Formula & Case & Functional & Magnetic moment within the Br's atomic spheres (at 14.59 fs) [μB] & Magnetic moment within the Br's atomic spheres (at 27.07 fs) [μB] & Magnetic moment within the Br's atomic spheres (at 43.81 fs) [μB] & Magnetic moment within the Br's atomic spheres (at 61.81 fs) [μB] & Magnetic moment within the Br's atomic spheres (at 82.81 fs) [μB] & Magnetic moment within the Br's atomic spheres (at 106.81 fs) [μB] \\
\hline
reconstruction of clean monoclinic HfO2(001) in which 2 Br were then put in place of O at 0.9 per nm² & recoil ejection of Br from the surface, 6.328 eV primary knock-on atom Br, 0.69 Å deeper than the outermost atom, 3 Br–Hf bonds to the slab, directed along the normal toward vacuum, 1.06 nm² cell, 0 K, one simulation & r2SCAN molecular dynamics & 0.00 & 0.00 & 0.00 & 0.00 & 0.00 & 0.00 \\